DFT results

PbZnTe₂ [I4/mcm], at 3 GPa / AM05 / V/N: 26.3 Å³/atom
Sr₂Eu₂Pd₇Sn₉ [P4̄m2] / PBE+U / V/N: 24.4 Å³/atom